| Formula | Symmetry | System | Functional | Remark | Result |
|---|---|---|---|---|---|
| Mn2Ge | Fmmm | - | HSE06 | - | calculated electronic band gap 0.0 eV |
| Zr3Pd4Ge2Si2 | C2/m | neutral Pd on the Ge site (Pd_Ge), 33 atoms per supercell, pure elements as reference | MACE-MPA-0 (machine-learned potential) | - | energy of formation 0.6 eV |
| ordered BaIrAl3.5In0.5 | P2/m | - | r²SCAN | - | density 5.968 g/cm^3; mean nearest-neighbour distance 2.689 angstrom; a-axis lattice constant 7.864 angstrom; b 4.136 angstrom; c 8.258 angstrom; cell angle beta (conventional cell) 94.10 degrees |
| MnBiS2Cl | Pnma | neutral missing Cl atom (V_Cl), 40-atom host supercell | r2SCAN+rVV10 | not the ground state; doubtful: the moment doesn't fit the electron count, so bands are partly filled on this k-mesh | calculated maximum gap around the Fermi energy 1.047 eV; calculated HOMO-LUMO gap 0.000 eV |
| CuAl2O4 | Fd-3m | Nb substituting for Al, 1 in 8 | AM05 | doubtful: it includes the strain energy of another functional's geometry | ΔE_sub -0.3 eV |
| Ta2NbGa2 (100) surface | P4/mbm | 6.8 Å thick film | PBEsol | - | surface energy σ 2.9 J/m2 |
| Ni2Sn3 | - | (0001) thin film, approximately 12 Å thick, with Ge on the outermost Sn sites | r²SCAN | doubtful | mean density of states in a window of roughly ±0.2 eV centred on EF 0.469 states/eV per atom |
| Be3HgTe2S2 | Cmm2 | - | PBEsol | - | enthalpy of formation -0.4 eV per atom |